According to r2SCAN meta-GGA, one additional Ar atom incorporated in an amorphous Ti₃₅Al₁₅N₅₀ matrix (mean over cells, at the most stable site) (remark: a most stable site has a host atom moved to another place, and a lower one may have been missed; a learned potential made the glass) has a shortest Ar–host distance of 2.60 Å and a coordination number of Ar of 10.7.